Computed values

Formula  Symmetry  Case  Functional  Remark  Result
elementary step AlH(CH₃)Cl* + * → Al(CH₃)Cl* + H* on Al₃Ta(110) with Al termination  -  -  RPBE//rev-vdW-DF2  this method puts whole depositions too far uphill  reaction energy (each species adsorbed separately) 0.61 eV
t-phase HfO₂ (P42/nmc) with 6.25% Y (cation-site basis) and 1.56% compensating O vacancies (O-site basis)  -  epitaxially strained to the (001) plane of the polar phase at +1% biaxial strain, in its own lowest-energy orientation, single Hf₃₀Y₂O₆₃ SQS  HSE06 on r2SCAN+rVV10 geometries  not checked against measurements; the tetragonal cell is distorted, and is tetragonal only on average  computed band gap (counting any defect levels) 5.92 eV
δ-Al₃Ni₂  -  -  r2SCAN  not checked against measurements  squared Drude plasma energy (along a) 33.1 eV²; squared Drude plasma energy (along c) 20.0 eV²
ZrCp(NMe2)3 adsorbed on fluorinated α-Al2O3(0001), with 15.3 bridging F per nm²  -  not dissociated, surface concentration 0.73E14 cm-2  HSE06-D3//r2SCAN+rVV10  not checked against measurements  adsorption energy (negative if bound) -0.76 eV
gas-phase reaction HF + cyclo[NHSiH2NHSiH2] → NH2SiH2NHSiH2F  -  second reactant: a molecular model of a silazane ring of two Si; surface modeled: silicon nitride  transition-state theory with Eckart tunneling on PBE0-D3(BJ)//ωB97X-D3(BJ)  not checked against measurements; a structure keeps a stray imaginary mode  log10 of the rate constant in cm³ molecule⁻¹ s⁻¹ (100 °C, high-pressure limit) -16.9; log10 of the rate constant in cm³ molecule⁻¹ s⁻¹ (200 °C, high-pressure limit) -16.1; log10 of the rate constant in cm³ molecule⁻¹ s⁻¹ (300 °C, high-pressure limit) -15.5; log10 of the rate constant in cm³ molecule⁻¹ s⁻¹ (400 °C, high-pressure limit) -15.1
fcc Co  -  Mn_Co  PBEsol  the same calculation in RPBE missed its lab check  isotropic principal value of the elastic dipole (positive if it expands the crystal) 2.8 eV
the aqueous oxidation of the Ge-Si bond of GeF3-SiH3 (a cluster model of SiGe) by H2O2  -  3 further explicit waters, etchant at 1 mol/L, multistep oxidation  LC-ωPBE-D3(BJ)/SMD//B3LYP-D4  this method missed its lab check; no saddle was found, so a constrained structure stands in for it  Gibbs energy of the first transition state relative to the separated reactants (Si-O forms, Ge-Si breaks and 2 H transfers, 25 °C) 30.1 kJ/mol
Ru(0001), with a quarter layer of O in hcp hollows (2×2)  -  N atom (in C6H18N3Ti; bonded to 2 C and Ti; one of 2 alike) of the adsorbed product of the step Ti(NMe2)4 → Ti(NMe2)3* + NMe2*, coverage 0.99 per nm²  RPBE ΔSCF on r2SCAN+rVV10 geometries  its lab check passed, but had no case like this; the product may have lower forms; the hole is probably overscreened in this small cell  core-level N 1s binding energy (from the Fermi level, calibrated to one measured line) 397.73 eV
acid dissociation [Ta(OH)₃(H₂O)₃]²⁺ ⇌ [Ta(OH)₄(H₂O)₂]⁺ + H⁺ in water  -  -  PBE0-D3(BJ)/SMD//B3LYP-D4 with 12 explicit outer waters  the same calculation in ωB97M-V/SMD missed its lab check; the method's mean absolute error on like measurements is 2.2 log units  pKa at 25 °C -1.3
[CeBr(H₂O)₈]2+ in water  -  tricapped trigonal prismatic, doublet  ωB97M-V/SMD//B3LYP-D4 with no outer waters  -  HOMO energy -9.317 eV; LUMO energy (may be a diffuse state) 0.196 eV; continuum solvation energy -966.9 kJ/mol; dipole moment (about the center of mass) 19.15 D
diamond cubic Si  Fd-3m  interstitial C next to interstitial F, charge 0, spin 1/2, about Cs symmetry, nucleus: Si with 4 Si at 2.32 to 2.36 Å, 3.29 Å from the atom with the most spin, mean of 2 alike  HSE06  sensitive to the k-mesh; the isotropic part lacks core polarization  isotropic ²⁹Si hyperfine coupling a -30.1 MHz; axial ²⁹Si hyperfine coupling b (A∥ = a + 2b) -4.45 MHz
monoclinic HfO₂  -  Co_Hf, charge +1, spin 1, about C1 symmetry, nucleus: Co with 6 O at 1.83 to 2.06 Å, part of the defect and with the most spin  DD-PBE0 on HSE06 geometries  transition-metal guests' couplings missed their lab check; a lower, rearranged state exists; the ground state is unsure; the orbital term is left out, and may be large  isotropic ⁵⁹Co hyperfine coupling a -68.5 MHz; axial ⁵⁹Co hyperfine coupling b (A∥ = a + 2b) 60.1 MHz